Computed values

According to r2SCAN on HSE06 geometries, the technetium interstitial (Tc$_{i}$) in silicon (Si) (charge 0, spin 1/2, about D2d symmetry, nucleus: Si with 4 Si at 2.33 to 2.39 Å and 1 Tc at 2.45 Å, 2.45 Å from the atom with the most spin, mean of 4 alike) (remark: sensitive to the k-mesh) has a Voronoi atomic spin population ρ of 0.075 electrons.